Co2Ca2SiN (space group Immm), -1.5% biaxial strain in (010), no Poisson relaxation by r2SCAN => average DOS within approximately ±0.2 eV of the Fermi level 0.476 states/eV per atom, E_strain 5.283 meV per atom, average in-plane normal stress (+ tensile, − compressive) -3.411 GPa